Calculated properties

Crystal & Symmetry & System & Method & Remark & Result \\
\hline
the reaction SiH2N(C(CH3)(NCH(CH3)2))(CH(CH3)2)* → iPr-amd* + SiH2* on Si-terminated CoSi2(111) & - & iPr-amd: N,N'-diisopropylacetamidinate & RPBE//rev-vdW-DF2 & - & forward barrier Ea,fwd, referenced to the adsorbed reactant 1.06 eV \\
HfO2 & Pca21 & migration of the Si interstitial, path: the lowest for long-range travel along one line, charge 0 & hybrid DFT (HSE06) & a rival form or path lies close; not checked against measurements & migration volume (positive if pressure raises the barrier) 10.1 Å³; strain derivative of the migration barrier for biaxial strain in the (001) plane (tensile positive) -132 meV/%; strain derivative of the migration barrier for uniaxial stress along [100] (tensile strain positive) 1 meV/% \\
dissociation of adsorbed Al(N(CH3)2)Br into adsorbed Al(N(CH3)2) and adsorbed Br on the Al-terminated Al3Ti(110) surface & - & - & harmonic transition-state theory on r2SCAN+rVV10//rev-vdW-DF2 & the same calculation in rev-vdW-DF2 missed its lab check on barriers & log10 of the forward rate coefficient in s⁻¹ at 200 °C 3.5; log10 of the forward rate coefficient in s⁻¹ at 300 °C 5.1; log10 of the forward rate coefficient in s⁻¹ at 400 °C 6.2; base-10 logarithm of the per-site reverse rate constant in s⁻¹ at 300 °C and unit coverages 12.9 \\
fluorine substituting for oxygen in amorphous indium gallium zinc oxide (In:Ga:Zn = 2:1:3) & - & on the oxygen site formerly bound to gallium at 1.86 Å, zinc at 1.99 and 2.07 Å and indium at 2.24 Å & HISS & a learned potential made the glass; not checked against measurements; one site in one model & transition level ε(+/-) measured down from the CBM -0.29 eV \\
α-quartz O2Si & P3221 & Y replacing Si, charge +1, spin 1, about C1 symmetry, nucleus: Y with 7 O at 1.99 to 2.74 Å, part of the defect, 3.24 Å from the atom with the most spin & hybrid DFT (HSE06) & a lower, rearranged state exists; the isotropic part lacks core polarization & ⁸⁹Y HFC principal value (smallest in magnitude) 2.97 MHz; ⁸⁹Y hyperfine A-tensor eigenvalue of second-largest magnitude 3.17 MHz; ⁸⁹Y hyperfine A-tensor eigenvalue of largest magnitude 3.27 MHz \\
dissociative electron capture by gaseous Ge2H4 to give GeH2GeH + H⁻ & - & parent molecule: digermene & ωB97M-V//ωB97X-D3(BJ) & not checked against measurements & Eth (thermochemical, 0 K) 1.94 eV \\
Mo2N & I41/amd & Au replacing Mo & RPBE on r2SCAN geometries & not checked against measurements; the host's order may not be its lowest; the perfect host can distort, which makes this less sure; the ideal crystal is unstable in this method; may not be converged with the cell's size & solution energy of Au relative to bulk Au and bulk Mo 1.60 eV \\
gas-phase reaction Zr(NEtMe)4 + H2S → Zr(NEtMe)3(SH) + HNEtMe & - & - & ωB97M-V//PBE0-D3(BJ) & not checked against measurements; the barrier from the reactants' complex may be much higher & Δ‡H (one step, 298 K, from separated reactants) 4.0 kJ mol⁻¹; one-step Gibbs free energy barrier at 298 K and 1 bar relative to the separated reactants 54 kJ mol⁻¹; one-step Gibbs free energy barrier at 500 K and 1 bar relative to the separated reactants 89 kJ mol⁻¹; one-step Gibbs free energy barrier at 700 K and 1 bar relative to the separated reactants 122 kJ mol⁻¹ \\